With ωB97M-V//ωB97X-D3(BJ), we obtain for gaseous Ge(SiH3)2 (name: bis(silyl)germanium) a ground-state spin multiplicity of 1. Calculations on δ-AuSn (r2SCAN structure) with r2SCAN + Boltzmann transport with a constant mean free path (remark: this method missed its lab check) yield an ordinary weak-field Hall coefficient at 295 K (negative if electron-like) (field along a) of -1.26 ×10⁻¹⁰ m³/C, an ordinary weak-field Hall coefficient at 295 K (negative if electron-like) (field along c) of -2.13 ×10⁻¹⁰ m³/C and an ordinary weak-field Hall coefficient at 295 K (negative if electron-like) (averaged over directions) of -1.55 ×10⁻¹⁰ m³/C. Calculations on the H2O/2OH defect from one additional water molecule in amorphous In-Ga-Zn-O (cation composition 2:3:1) (at a site beside a void where it rests at charge 0 as two hydroxyls, with O bonded to Ga at 2.08 Å, In at 2.20 Å, In at 2.36 Å, and O bonded to In at 2.11 Å, In at 2.22 Å, Fermi level at the conduction band minimum, against water vapour) with r2SCAN (remark: a learned potential made the glass; not checked against measurements, and a related check on crystals missed; without dispersion; one site in one model) yield a formation energy (charge 0) of -0.98 eV. Calculations on an F atom (in F5H5HfN3W; bonded to W; accepting an H bond from N; one of 3 alike) of the adsorbed product of the step Hf-N-H* + WF6 → Hf-N-WF5* + HF (earlier: HfCl4 binds at N-H and loses Cl as HCl, then NH3 replaces the grafted group's Cl with NH2, releasing HCl (three times)) on (0001)-oriented β-Si₃N₄ with surface concentrations of 6.0 × 10¹⁴ NH₂/cm² and 6.0 × 10¹⁴ NH/cm² (coverage 0.67 per nm²) with r2SCAN ΔSCF on r2SCAN+rVV10 geometries (remark: not checked against measurements; the product may have lower forms) yield a core-level F 1s binding-energy shift (relative to F bonded to W in gaseous WF6) of -4.35 eV, an initial-state part of the F 1s shift (relative to F bonded to W in gaseous WF6) of -3.29 eV and a final-state (screening) part of the F 1s shift (relative to F bonded to W in gaseous WF6) of -1.06 eV.